Calculated properties

* Ba4NiRe2O12 (R-3m): r2SCAN+U in-plane (ab) hole effective mass 2.4 mₑ, hole effective mass along [001] 7.5 mₑ
* Y2FePuO8 (Cmmm): r2SCAN+U a-axis hole mass m_h,a 1.8 mₑ, hole effective mass along [001] 3.9 mₑ, m_h* along b 14 mₑ
* C12H14N4O5 (P-1): r2SCAN+rVV10 hole effective mass m_h* at 9° to the [01−1] axis 4.4 mₑ, m* of holes at 8° from the a-axis 15 mₑ
* K3ScNp2Te6 (C2/m): r2SCAN+rVV10 m_h* along b 1.1 mₑ, m* of holes at 9° from the a-axis 2.1 mₑ, m_h* (9° from c*) 5.3 mₑ